Calculated properties

cadmium diarsenide [I4_122], uniaxial [001] strain of -1.6% by PET-OMAD-S (machine-learned potential) -> softest optical mode frequency at q = 0 (negative if unstable) 44.56 cm⁻¹
Pb3Sn2SeTe4 [R-3m], +1.6% (11-20) biaxial strain by HSE06 -> unit-cell parameter c 56.20 Å, density 7.240 g/cm^3, average nearest-neighbor distance ⟨d_NN⟩ 3.170 Å, shortest Se–neighbor distance in the first coordination shell 3.111 Å, largest Se–ligand distance in the first coordination shell 3.182 Å, ε_⊥ (normal to the (11-20) plane) -1.019 %
Pd-In compound Pd7In [Fm-3m] by LDA (VWN) (remark: doubtful) -> DOS within ~0.2 eV of E_F 1.411 states/eV per atom
Ca2HfZrSbP3 [Pm], +1% (001) biaxial strain by PBEsol -> mean atomic volume 22 Å^3/atom